Computed values

r2SCAN predicts that Zr5Al [Cmmm] has an average volume of zirconium atoms by Bader partitioning of 21.3 Å³ and an average volume of aluminum atoms by Bader partitioning of 24.7 Å³. r2SCAN gives La3CuAu [Cmcm] an average volume of lanthanum atoms by Bader partitioning of 27.7 Å³, an average volume of copper atoms by Bader partitioning of 26.0 Å³ and an average volume of gold atoms by Bader partitioning of 32.7 Å³. r2SCAN predicts that tetragonal Nb14ZnSn [P4/mmm, tetragonal] has an average volume of niobium atoms by Bader partitioning of 17.8 Å³, an average volume of zinc atoms by Bader partitioning of 16.8 Å³ and an average volume of tin atoms by Bader partitioning of 22.8 Å³. r2SCAN predicts that orthorhombic Y2Pt4Zn3 [Cmce, orthorhombic] has an average volume of yttrium atoms by Bader partitioning of 14.5 Å³, an average volume of platinum atoms by Bader partitioning of 23.0 Å³ and an average volume of zinc atoms by Bader partitioning of 12.3 Å³. r2SCAN gives triclinic Pr2(C2O4)(HPO3)2·4H2O [P-1, triclinic] an average volume of praseodymium atoms by Bader partitioning of 16.7 Å³, an average volume of hydrogen atoms by Bader partitioning of 3.7 Å³, an average volume of carbon atoms by Bader partitioning of 5.1 Å³, an average volume of phosphorus atoms by Bader partitioning of 3.7 Å³ and an average volume of oxygen atoms by Bader partitioning of 17.5 Å³. r2SCAN gives orthorhombic SrZn(CN2)2 [Cmcm, orthorhombic] an average volume of strontium atoms by Bader partitioning of 17.5 Å³, an average volume of zinc atoms by Bader partitioning of 11.6 Å³, an average volume of carbon atoms by Bader partitioning of 7.1 Å³ and an average volume of nitrogen atoms by Bader partitioning of 17.7 Å³. r2SCAN predicts that BaSrPdO3 [Imm2] has an average volume of barium atoms by Bader partitioning of 22.4 Å³, an average volume of strontium atoms by Bader partitioning of 17.1 Å³, an average volume of palladium atoms by Bader partitioning of 16.9 Å³ and an average volume of oxygen atoms by Bader partitioning of 13.8 Å³. r2SCAN+U predicts that monoclinic TiVO4 [Cm, monoclinic] has an average volume of titanium atoms by Bader partitioning of 6.9 Å³, an average volume of vanadium atoms by Bader partitioning of 7.0 Å³ and an average volume of oxygen atoms by Bader partitioning of 13.4 Å³. r2SCAN predicts that Mg2In [Pnma] has an average volume of magnesium atoms by Bader partitioning of 9.5 Å³ and an average volume of indium atoms by Bader partitioning of 48.4 Å³. r2SCAN predicts that tetragonal MgZrPd2Cu2Al2 [P-4m2, tetragonal] has an average volume of magnesium atoms by Bader partitioning of 5.4 Å³, an average volume of zirconium atoms by Bader partitioning of 13.0 Å³, an average volume of palladium atoms by Bader partitioning of 23.8 Å³, an average volume of copper atoms by Bader partitioning of 17.3 Å³ and an average volume of aluminum atoms by Bader partitioning of 10.7 Å³. r2SCAN gives AgAl5 [P4/mmm] an average volume of silver atoms by Bader partitioning of 20.0 Å³ and an average volume of aluminum atoms by Bader partitioning of 15.4 Å³. r2SCAN+rVV10 predicts that monoclinic C10H12O4 [P21/c, monoclinic] has an average volume of carbon atoms by Bader partitioning of 7.5 Å³, an average volume of hydrogen atoms by Bader partitioning of 6.2 Å³ and an average volume of oxygen atoms by Bader partitioning of 16.5 Å³.